LaRu3Pb2 [P6/mmm], at 6 GPa / DFT (r2SCAN) / D(E) averaged from about 0.2 eV below to about 0.2 eV above EF 0.841 states/eV per atom / near-EF spin polarization -27.17 % / largest atomic spin magnetic moment 0.520 Bohr magnetons
RbYCdN2 (rubidium yttrium cadmium nitride) [P222] / DFT-PBEsol / calculated band gap Eg 0.30 eV
L12 In3Sc, -3.6% uniaxial strain along [111], other dimensions held / DFT-PBEsol / average nearest-neighbor distance 3.075 Å / min. In–1NN distance 3.075 Å / distance from In to its farthest first-shell neighbor 3.150 Å
ordered AlTe0.5Se0.5 [Cm] / PBE+D3(BJ) / theoretical density 3.911 g/cc / average nearest-neighbor distance 2.523 Å / unit-cell parameter a 20.20 Å / unit-cell parameter b 3.905 Å / c lattice constant 8.676 Å / β (conventional cell) 104.1 degrees